| formula | symmetry | system | method | remark | result |
|---|---|---|---|---|---|
| RbNa<sub>5</sub>Be<sub>8</sub>O<sub>11</sub> | P-1, #2 | T/K = 300 | r2SCAN | - | median MFP of heat-carrying phonons 1.2 nm; median velocity of the phonons responsible for heat conduction 2.0 km s⁻¹; median relaxation time of heat-carrying phonons 0.67 ps |
| BiPdSbO6 | P312 | electrons | r²SCAN+SOC | The undoped crystal's own electrons and holes change the coefficient by 10 μV/K or more up to 10¹⁸ per cm³ at 900 K, and the second set's often at heavier doping and lower temperature too. Those values hang on the gap, and on giving electrons and holes the same relaxation time. r2SCAN usually makes a gap too narrow. HSE06 gives these bands a gap of 1.62 eV | largest ratio of power factor to scattering time at 300 K with a thermopower of at least 100 μV/K in magnitude 3.0 ×10¹⁰ W/(m K² s); largest ratio of power factor to scattering time at 600 K with a thermopower of at least 100 μV/K in magnitude 9.1 ×10¹⁰ W/(m K² s) |